Task: estimate the vdW-DF-cx result for Er3O3SeCl [P4/nmm] (remark: 4f moments left out).
Answer: magnetic moment 0.00 μ_B/atom

Q: What does r²SCAN give for LaMoN3 [Pna2_1]?
A: The volumetric mass density is 7.01 g/cm^3, the E_compound − E_competing phases is 8 meV per atom and the cohesive energy E_c is 5.88 eV/atom.

Task: estimate the r²SCAN result for Y8Rh3Pt21 [Fm-3m] (remark: the magnetic order is undecided).
Answer: magnetic moment 0.00 μ_B/atom

Task: estimate the r²SCAN+rVV10 result for Pb2AcBr2F5 [P63/mmc].
Answer: volumetric mass density 6.88 g/cm^3, E_compound − E_competing phases 87 meV per atom and cohesive energy E_c 4.64 eV/atom

Task: estimate the r²SCAN result for Tutton salt K2Zn(SeO4)2·6H2O.
Answer: separation between the self-trapped electron level and the bottom of the conduction band 3.94 eV and self-trapping energy E_ST for electrons 1.39 eV

Task: estimate the r²SCAN result for FeGa [P4/mmm].
Answer: modulus of rigidity 75 GPa and Young's modulus E 191 GPa

Task: estimate the r²SCAN result for Zn2BeS3 [Cmc21].
Answer: magnetic moment 0.00 μ_B/atom

Q: What does r²SCAN+U give for Ba5Ho8Mn4O21 [I4/m] (remark: 4f levels left out)?
A: The calculated smallest direct gap is 2.41 eV.